Calculated properties

[r2SCAN+rVV10] α-cristobalite SiO2(101) with 4.9 single silanols per nm², band of the Si-O stretch of OH bonded to Si (mixed with the motion of the slab's own bonds; 4 modes per cell) at the reacting site before the step Mg-O-H* + HfCl4 → Mg-O-HfCl3* + HCl (earlier: MgCp2 binds at O-H and loses Cp as CpH, then H2O replaces the grafted group's Cp with OH, releasing CpH), 1.6 nm² cell (remark: other bonds also changed, which the equation doesn't show): average length of the bonds undergoing the stretching vibration = 1.637 Å, Cartesian force constant of the bonded pair projected onto the bond axis = 25.2 eV/Å², assigned motion's contribution to the vibrational band = 77 %
[CCSD(T)//ωB97X-D3(BJ)] gas-phase dissociative electron attachment e⁻ + AsMe2(OiPr) → AsMe2 + OiPr⁻ (remark: not checked against measurements): reaction threshold energy from thermochemistry at 0 K = 1.41 eV
[PBEsol on r2SCAN geometries] cubic NiAl (space group Pm3̄m), vacancy-mediated Nb diffusion, on Al's site, paired with a vacancy of Al (remark: not checked against measurements; in the lowest pair an atom of Ni has filled the Al vacancy and left its own site empty): solute–vacancy binding energy (positive = attractive) = 0.34 eV
[r2SCAN] amorphous In-Ga-Zn oxide (In:Ga:Zn = 1:4:1), O atom (bonded to 1 In, 2 Ga and 1 Zn; 3.02 Å from the defect) at an O vacancy (charge 0; the missing O was bonded to 1 In and 2 Ga; nearest metals In at 1.2 Å, Ga at 1.6 Å, Ga at 3.2 Å, Ga at 3.3 Å and Ga at 3.4 Å) (remark: such values missed their lab check; a learned potential made the glass; includes a lasting rearrangement of the glass): nuclear quadrupole coupling constant C_Q of ¹⁷O = -3.81 MHz, asymmetry parameter η of the electric field gradient tensor = 0.47
[transition-state theory on rev-vdW-DF2//r2SCAN+rVV10] β-Si₃N₄(0001) with 6.0 × 10¹⁴ NH₂/cm² and 6.0 × 10¹⁴ NH/cm², etch step (*N)2(*NH)Si(OH) + HF(g) + H2O(g) → (*N)2SiF(OH)···*NH2 + H2O(g) (HF adding across the Si-N back bond (to *NH), with H2O as the proton's relay), 1.50 nm² cell (remark: r2SCAN+rVV10 missed its lab check on barriers; a proton is already shared or passed in the adsorbed state; the products lie above the transition state): log base 10 of the per-second reaction rate constant of the adsorbed species at 25 °C = -9.1, log base 10 of the per-second reaction rate constant of the adsorbed species at 250 °C = -0.2, log base 10 of the per-second reaction rate constant of the adsorbed species at 600 °C = 4.6
[LAK on r2SCAN geometries] a-InZnO (In:Zn = 1:2), O atom (bonded to 2 In and 2 Zn; 3.60 Å from the defect) at interstitial H (charge +1; as a hydroxyl; nearest metals Zn at 2.4 Å, Zn at 2.4 Å, Zn at 2.5 Å, Zn at 2.6 Å and In at 2.8 Å) (remark: such values missed their lab check; a learned potential made the glass): nuclear quadrupole coupling constant C_Q of ¹⁷O = -1.69 MHz
[r2SCAN] cubic TiC (space group Fm3̄m), vacancy-mediated Fe diffusion, on Ti's site, paired with a vacancy of Ti: QB(Fe, TS) from Bader charge analysis = 0.95 e, μ(Fe) at the transition state = 2.12 μ_B, relaxation volume ΔV_rel at the transition state = 7.0 Å³, shortest Fe–C separation in the transition-state geometry = 1.87 Å
[HSE06 on r2SCAN geometries] amorphous indium gallium zinc oxide with an atomic ratio of In:Ga:Zn = 2:1:2, O atom (bonded to 2 In, 1 Ga and 1 Zn; 2.97 Å from the defect) at an O vacancy holding one H (charge -1; as H on metal; the missing O was bonded to 2 In and 2 Zn; nearest metals In at 2.0 Å, Zn at 2.0 Å, In at 2.1 Å, Zn at 2.3 Å and Ga at 3.4 Å) (remark: such values missed their lab check; a learned potential made the glass; it may ionize in a larger cell; metals trap two of the electrons, and in HSE06 such forms are almost never as stable as charge +1): nuclear quadrupole coupling constant C_Q of ¹⁷O = 1.86 MHz
[HSE06] zinc-blende ZnS (space group F4̄3m), interstitial Fe (Feᵢ) (remark: a lower state may be missing; this method missed its lab check): max. stable charge state q = 2 e, lowest stable defect charge state = 0.00 e
[r2SCAN] wurtzite AlN (space group P6₃mc), O–Hf complex (O_N–Hf_Al), charge 0, atom: O with 3 Al at 1.79 to 2.03 Å and 1 Hf at 2.11 Å, part of the defect: ground-state q_Bader(O) = -1.67 e
[optB86b-vdW on r2SCAN geometries] Rh (space group Fm-3m), Y migration by the vacancy mechanism, on Rh's site, paired with a vacancy of Rh (remark: not checked against measurements): activation energy for migration in three dimensions = 1.81 eV, highest saddle-point energy for solute jumps, relative to the most stable solute–vacancy pair = 0.44 eV, solute–vacancy binding energy (positive = attractive) = 0.51 eV
[PBEsol on rescaled r2SCAN geometries] VN (space group P-6m2), Cl migration by the interstitial mechanism, at rest Cl takes a site of N and pushes that atom out (remark: not checked against measurements; the lowest interstitial has a host atom off its site, which may take a high barrier to reach; in the undisturbed crystal it would dissolve less, bind to vacancies much more strongly and perhaps move faster; the small cell strains the interstitial, raising its energy; the small cell strains the saddle, raising its energy; a lower path may have been missed): migration energy for three-dimensional diffusion excluding zero-point energy = 5.03 eV, ZPE-corrected 3D migration barrier (ZPE from r2SCAN) = 5.01 eV